Crystal & Symmetry & Method & Result \\
\hline
KMgMoCl$_6$ & No. 163 & r²SCAN+U+rVV10 & avg. spin mag. moment per Mo (own + induced) 3 μB \\
RbMnHP3O10 & C2/c & r²SCAN+U & avg. spin mag. moment per Mn (own + induced) 4 μB \\
ZrTi2Se4 & C2/m & r2SCAN meta-GGA & avg. spin mag. moment per Ti (own + induced) 0.90 μB \\
CaMgMnO$_4$F & No. 15 & r²SCAN+U & avg. spin mag. moment per Mn (own + induced) 2 μB \\